First-principles data

## Ni3Ir2Ru5 (P3m1)
LDA results
near-Fermi-level density of states (DOS, window half-width ≈ 0.4 eV): 1.197 states/eV per atom
spin polarisation in the vicinity of the Fermi level: -12.90 %
maximum site-projected spin moment: 0.464 μ_B